Computed values

At the r2SCAN shifted to the HSE06 gap level, F6RaRh (#166) shows a real part of the refractive index at 589 nm with the electric field perpendicular to c of 1.80 and a real part of the refractive index for E ∥ c at 589 nm of 1.81.